DFT results

Calculations on Lu2CuNiO5 (Pmc21) with r2SCAN+U yield a volume of 12.7 Å³/atom.
Calculations on V3Tc3MnRu (R3m) with r2SCAN+rVV10 yield a net spin moment of 0.42 Bohr magnetons per atom.
Calculations on Zr2Cr3Si5 (Fmmm) with r2SCAN meta-GGA yield a ΔHf of -0.20 eV/atom.
Calculations on CuHfTaTe₅ (P2₁/m) with r2SCAN+rVV10 yield a calculated density of 7.87 g/cc, an energy relative to competing phases of 28 meV/atom, a cohesive energy per atom of 4.51 eV/atom and a DOS at the Fermi level of 0.16 per eV per atom.
With HSE06 hybrid DFT, we obtain for Al₂O₆W (Pbcn) a calculated lowest direct bandgap of 4.06 eV and a calculated E_gap with SO coupling of 3.97 eV.
Calculations on Cr3Ni3Pd (Cmcm) with r2SCAN meta-GGA yield a volume of 12.3 Å³/atom.
With r2SCAN+rVV10, we obtain for Au₅BeSb₃V (Cm) a calculated density of 11.87 g/cc, an energy relative to competing phases of 49 meV/atom and a DOS at the Fermi level of 0.32 per eV per atom.
Calculations on Sn₂V₂Zn (Amm2) with r2SCAN meta-GGA yield a ΔHf of 0.08 eV/atom.
Calculations on Al₂B₄CoCr₄ (Immm) with r2SCAN meta-GGA yield a ΔHf of -0.44 eV/atom.
With r2SCAN meta-GGA, we obtain for Ba₃Mn₃O₇ (Cc) an energy by which FM order is favored over the best competing order of -115 meV per magnetic atom.
Calculations on AcMgAgSb2 (P3m1) with r2SCAN+rVV10 yield a bulk modulus B0 of 55 GPa.
With r2SCAN+rVV10, we obtain for HgBeSe2 (Pca21) a volume of 22.1 Å³/atom.